{"formula": "monoclinic Hf2InSc3N6", "sg": "Pm", "case": "neutral scandium-on-hafnium antisite defect (Sc_Hf) (site 1 of 2), 24-atom supercell", "xc": "HSE06", "average DOS within approximately ±0.4 eV of the Fermi level [states/eV per atom]": 0.136}